With r2SCAN+rVV10, we obtain for Se4 Te2 V1 W2 (P3m1) a volume per atom of 22.8 Å^3/atom.

With r2SCAN shifted to the HSE06 gap, we obtain for Ca3 P6 Sc2 U1 (C2/m) a computed energy difference ΔE (absorption onset minus band gap) of 0.10 eV, a lowest photon energy with direct absorption coefficient α_dir ≥ 10 μm⁻¹ of 1.74 eV, a direct optical absorption coefficient α at λ = 589 nm of 31 per μm and a photovoltaic efficiency limit of a 0.5 μm film from direct optical transitions of 29.1 %.

With r2SCAN+rVV10 shifted to the HSE06 gap, we obtain for C17H13N3OS (P21/m) a computed energy difference ΔE (absorption onset minus band gap) of 0.12 eV, a lowest photon energy with direct absorption coefficient α_dir ≥ 10 μm⁻¹ of 2.96 eV, a direct optical absorption coefficient α at λ = 589 nm of 0.00 per μm and a photovoltaic efficiency limit of a 0.5 μm film from direct optical transitions of 8.3 %.

With r2SCAN + SOC, we obtain for C10H6CoN6NaO8 (P-1) a spin splitting of the valence band of 0.00 meV, a valence-band spin-splitting constant of 0.00 eV Å, a conduction-band spin splitting Δc of 0.00 meV and a spin-splitting parameter α of the conduction band of 0.00 eV Å.

Calculations on Al1 Cu2 S2 Se1 (Cc) with r²SCAN yield a number of 3d electrons per copper atom in filled states of 9.6, an occupied Cu 3d band center relative to the Fermi level of -2.11 eV, a number of 3p electrons per aluminum atom in filled states of 1.7, a number of 4p electrons per selenium atom in filled states of 4.7, an occupied Se 4p band center relative to the Fermi level of -3.34 eV and a number of 3p electrons per sulfur atom in filled states of 4.9.

With r²SCAN, we obtain for SrGeF6 (strontium hexafluorogermanate) (Fm-3m) an energy above the hull (EAH) of 33 meV/atom, an E_coh per atom of 4.67 eV atom⁻¹ and a mass density of 3.06 g/cm³.

With r²SCAN, we obtain for Co4 Nb1 Ni1 (F-43m) (remark: metallic, and in good metals electrons carry most of the heat) a ratio of bulk to shear moduli (K/G) of 2.60, a speed of longitudinal sound waves of 5.86 km/s, a vt of 2.95 km/s, an average elastic wave velocity vm of 3.31 km/s, a θ_Debye of 430 K and a lower limit of lattice thermal conductivity of 1.2 W m⁻¹ K⁻¹.

With r²SCAN, we obtain for TlAgZrF6 (P312) a DOS effective mass md* of the conduction band of 0.78 m₀, an effective density of states in the conduction band at room temperature of 1.7e+19 per cm³, an energy difference between the first and second conduction bands of 1.12 eV, a mh* (DOS) of 32 m₀, an effective density of states in the valence band at room temperature of 4.6e+21 per cm³ and a splitting of the top two valence bands of 0.00 eV.